| Crystal | Symmetry | Theory | Remark | Result |
|---|---|---|---|---|
| Ba8Sr8Ca8Mo7TeO48 | F-43m, cubic | HSE06 hybrid DFT | - | calculated Eg (with SOC) 3.52 eV |
| ZnHf6N3 | P21/m | r2SCAN meta-GGA | - | surface energy for the energetically favored orientation and termination 1.67 J m⁻²; electron work function for the energetically most favorable surface orientation and termination 4.16 eV |
| (101) CuHg2AlSe4 surface | I-4, tetragonal | r2SCAN meta-GGA | may be polar | surface energy per unit area 0.38 J m⁻² |
| ferroelectric LiNbO3 | - | a search for hops corrected in HSE06 (with a learned potential, which alone relaxed some or all structures) | - | HSE06 3D percolation barrier for interstitial H migration 0.816 eV |